Computed values

K₂PbSnSb₂ in No. 156 by r²SCAN+rVV10 shifted to the HSE06 gap => refractive index at 589 nm (across c) 3.76, refractive index at 589 nm (along c) 4.38
Tl₂CaP₂O₆ in No. 166 by r²SCAN shifted to the HSE06 gap + SOC => refractive index at 589 nm (across c) 2.00, refractive index at 589 nm (along c) 1.98
MgCdPu2O8 in Cmmm by r²SCAN shifted to the HSE06 gap => refractive index at 589 nm (along a) 2.42, refractive index at 589 nm (along b) 2.06, refractive index at 589 nm (along c) 4.09
Rb₂TlV₂F₇ in No. 139 by r²SCAN+U shifted to the HSE06 gap => refractive index at 589 nm (across c) 1.65, refractive index at 589 nm (along c) 1.64
NaPdBr₄ in No. 14 by r²SCAN+rVV10 shifted to the HSE06 gap => refractive index at 589 nm (at 48° from b) 2.93, refractive index at 589 nm (at 44° from a) 3.07, refractive index at 589 nm (at 43° from c) 3.12
gaudefroyite (Ca₄Mn₃O₃(BO₃)₃(CO₃)) by r²SCAN+U shifted to the HSE06 gap => refractive index at 589 nm (across c) 1.86, refractive index at 589 nm (along c) 1.90 [experiment: refractive index = 1.81 (gaudefroyite, at 589 nm, in the basal plane), refractive index = 2.02 (gaudefroyite, at 589 nm, along c)]
AgCuPtF6 in P42nm by r²SCAN shifted to the HSE06 gap => refractive index at 589 nm (across c) 2.90, refractive index at 589 nm (along c) 2.39
C₆H₁₃Cl₂CoN₅O₄ in No. 2 by r²SCAN+rVV10 shifted to the HSE06 gap => refractive index at 589 nm (at 5° from a) 1.61, refractive index at 589 nm (at 26° from c) 1.78, refractive index at 589 nm (at 50° from b) 1.90
Ce₂GeAt₂ in No. 164 by r²SCAN+rVV10 shifted to the HSE06 gap => refractive index at 589 nm (across c) 2.88, refractive index at 589 nm (along c) 3.59
BiMgO(AsO4) in P-1 by r²SCAN shifted to the HSE06 gap + SOC => refractive index at 589 nm (at 54° from b) 1.92, refractive index at 589 nm (at 54° from a) 1.94, refractive index at 589 nm (at 42° from a) 2.02
LiSr₂BiO in No. 123 by r²SCAN shifted to the HSE06 gap => refractive index at 589 nm (across c) 3.30, refractive index at 589 nm (along c) 3.00
Ba₅Hf₄S₁₃ in No. 139 by r²SCAN+rVV10 shifted to the HSE06 gap => refractive index at 589 nm (across c) 3.04, refractive index at 589 nm (along c) 3.01
GdCu₂O₄ in No. 88 by r²SCAN shifted to the HSE06 gap => refractive index at 589 nm (across c) 3.33, refractive index at 589 nm (along c) 4.10
NiGeSe₃ in No. 12 by r²SCAN+rVV10 shifted to the HSE06 gap => refractive index at 589 nm (at 38° from c) 3.69, refractive index at 589 nm (along b) 3.86, refractive index at 589 nm (at 23° from a) 4.28
NaYAt₄ in No. 10 by r²SCAN shifted to the HSE06 gap + SOC => refractive index at 589 nm (at 44° from a) 2.35, refractive index at 589 nm (at 44° from c) 2.44, refractive index at 589 nm (along b) 2.51
SrFeOSe in No. 36 by r²SCAN shifted to the HSE06 gap => refractive index at 589 nm (along a) 2.42, refractive index at 589 nm (along b) 2.19, refractive index at 589 nm (along c) 2.25